Computed values

Crystal & Case & Functional & Remark & Hf 4f7/2 BE (vs. E_vac of the adsorbate-free surface, one-point calibration to experiment) [eV] \\
\hline
HfO2(001) (monoclinic, fluorinated, bridging F: 7.6 nm⁻²) & surface Hf atom (bonded to 4 O and 2 F, and to O of the adsorbate; 1.1 Å below the adsorbate-free surface's top heavy atom) beside adsorbed atomic O, θ = 0.95 nm⁻² & HSE06 ΔSCF on r²SCAN+rVV10 geometries & its lab check passed, but had no case like this; one of several forms of this termination; the surface is metastable, as it has a lower form; its calibration, in a metal, may not carry over; less sure for a transition metal in a compound & 23.12 \\